Calculations on tetragonal Ge3RhSr [I4mm] (at 5 GPa) with vdW-DF2 yield a density of states within about 0.2 eV of the Fermi energy of 0.389 states/eV per atom. Calculations on orthorhombic HfS2 (hafnium disulfide) [Pbca] with r²SCAN yield a wavenumber of the lowest-lying optical phonon at the Brillouin zone centre (negative if imaginary) of 55.60 1/cm. With r²SCAN, we obtain for tetragonal Cu5F8La [I-4m2] a wavenumber of the lowest-lying optical phonon at the Brillouin zone centre (negative if imaginary) of -47.43 1/cm. With HSE, we obtain for rhombohedral GaIn2N5Y2 [R-3m] (-1.5% biaxial strain in the (10-10) plane) (remark: without LO-TO splitting) a highest Γ-point phonon frequency of 628 1/cm. Calculations on cubic Au2InPd [F-43m] with PET-OMAD-S (machine-learned potential) yield a wavenumber of the lowest-lying optical phonon at the Brillouin zone centre (negative if imaginary) of 95.78 1/cm. Calculations on orthorhombic ZnSnO3 (zinc metastannate) [Amm2] with vdW-DF-cx (remark: doubtful) yield a hole effective mass (harmonic mean over directions) of 1.505 m0. Calculations on hexagonal GeSn [P-6m2] (-3% uniaxial strain along [0001], other dimensions held) with HSE yield a theoretical bandgap energy of 0.00 eV. Calculations on orthorhombic CaMg [Cmmm] with GGA-PBEsol yield a volume per atom of 30.3 Å^3/atom.